Simulation summary

crystal & space group & case & method & remark & result \\
\hline
CaGd4O7 & P-1 & interstitial O & r2SCAN & - & effective volume of one added oxygen atom 0.7 Å^3; change in the cell's net magnetic moment due to a single oxygen interstitial -1.98 Bohr magnetons \\
Cu7Si & Fm-3m & O_i & r2SCAN & - & effective volume of one added oxygen atom 11.5 Å^3; change in the cell's net magnetic moment due to a single oxygen interstitial 0.00 Bohr magnetons \\
Cu7Ge & Fm-3m & O_i & PBEsol & - & effective volume of one added oxygen atom 11.4 Å^3; change in the cell's net magnetic moment due to a single oxygen interstitial 0.00 Bohr magnetons \\
α-Si3N4 & - & O_i & r2SCAN & - & effective volume of one added oxygen atom 6.3 Å^3; change in the cell's net magnetic moment due to a single oxygen interstitial 0.00 Bohr magnetons \\
ordered Ge0.3125Si0.6875 & P1 & O_i & r2SCAN & - & effective volume of one added oxygen atom 12.5 Å^3; change in the cell's net magnetic moment due to a single oxygen interstitial 0.00 Bohr magnetons \\
SrNbO3 & Pnma & interstitial O & r2SCAN & - & effective volume of one added oxygen atom 0.5 Å^3; change in the cell's net magnetic moment due to a single oxygen interstitial 0.00 Bohr magnetons \\
Zr3Sc2N4 & P-3m1 & O_i & r2SCAN & with one N atom pushed out of its site & effective volume of one added oxygen atom -1.9 Å^3 \\
B2 NiMn & - & O_i & r2SCAN & - & effective volume of one added oxygen atom 10.3 Å^3; change in the cell's net magnetic moment due to a single oxygen interstitial -0.64 Bohr magnetons \\